Q: What does DFT (r2SCAN) give for ScZrAl2 in P4/mmm?
A: The interband ε2 (0.5 eV) is 34, the interband ε2 (0.75 eV) is 34, the interband ε2 (1 eV) is 28, the interband ε2 (1.25 eV) is 22, the interband ε2 (1.5 eV) is 19 and the interband ε2 (2 eV) is 18.

Q: What does hybrid DFT (HSE06) give for Ca3Ce2NpN6 in #12?
A: The theoretical band gap is 1.6 eV.

Q: What does r2SCAN+rVV10 shifted to the HSE06 gap give for C14H18O6 in #2?
A: The refractive index at 589 nm (at 50° from a) is 1.54, the refractive index at 589 nm (at 12° from b) is 1.75 and the refractive index at 589 nm (at 43° from a) is 1.83.

Task: estimate the hybrid DFT (HSE06) result for ZrBr4 in #15.
Answer: theoretical least direct gap 3.71 eV and theoretical band gap with spin-orbit coupling 3.58 eV

Q: What does hybrid DFT (HSE06) give for ZnMo2O4 in #1?
A: The theoretical band gap is 2.5 eV.

Q: What does r2SCAN shifted to the HSE06 gap give for LaAlGe2O7 in #14?
A: The onset of direct absorption at 1 per μm is 5.83 eV, the theoretical onset above band gap is 0.49 eV, the onset of direct absorption at 10 per μm is 6.63 eV, the direct absorption at 589 nm is 0.00 per μm and the efficiency of an ideal solar cell 0.5 μm thick by direct absorption is 0.0 %.

Task: estimate the DFT (r2SCAN) result for Ba8Nb7O24 in #156.
Answer: states at the Fermi level 0.13 per eV per atom

Task: estimate the DFT (r2SCAN) result for Y2In2Ga in #12.
Answer: states at the Fermi level per eV per atom of its element (Y 4d) 1.04, states at the Fermi level per eV per atom of its element (In 5s) 0.024, states at the Fermi level per eV per atom of its element (In 5p) 0.32, states at the Fermi level per eV per atom of its element (Ga 4s) 0.027 and states at the Fermi level per eV per atom of its element (Ga 4p) 0.19